DFT results

amorphous SiO2 with 4.1 OH per nm², O atom (in a molecule with no bond to the surface; bonded to C; accepting 2 H bonds from O) of intact adsorbed HCOOH, coverage 0.69 per nm² / r2SCAN ΔSCF on r2SCAN+rVV10 geometries (remark: its lab check passed, but had no case like this; one small patch, and a learned potential made the glass; the surface is metastable, as it has a lower form) / O 1s BE (vs. E_vac of the adsorbate-free surface, one-point calibration to experiment) 538.80 eV / EB(O 1s) − EB(substrate O 1s) 0.60 eV / initial-state contribution to the substrate-referenced oxygen 1s binding-energy shift 0.29 eV / final-state component of the O 1s CLS (referenced to the substrate line) 0.31 eV
amorphous Al2O3 surface at a coverage of 7.2 OH per nm², surface O atom (bonded to 2 Al, and to Ti of the adsorbate; 1.7 Å below the adsorbate-free surface's top heavy atom) beside intact adsorbed TiI4, surface concentration Γ = 0.90 nm⁻² / PBEsol ΔSCF on r2SCAN+rVV10 geometries (remark: its lab check passed, but had no case like this; one small patch, and a learned potential made the glass; the surface is metastable, as it has a lower form; partly dissociated, with a bond stretched by over 18%; a bond of the surface opens) / O 1s BE (vs. E_vac of the adsorbate-free surface, one-point calibration to experiment) 535.51 eV / EB(O 1s) − EB(substrate O 1s) -0.53 eV
bare monoclinic HfO2(-111), surface O atom (bonded to 2 Hf, and to Si of the adsorbate; 0.1 Å above the adsorbate-free surface's top heavy atom) beside reacted trisilylamine (split into SiH3 (on O) and H6NSi2 (on Hf)), coverage 0.76 per nm² / PBEsol ΔSCF on r2SCAN+rVV10 geometries (remark: its lab check passed, but had no case like this; other products may be lower) / O 1s BE (vs. E_vac of the adsorbate-free surface, one-point calibration to experiment) 536.68 eV / EB(O 1s) − EB(substrate O 1s) 1.03 eV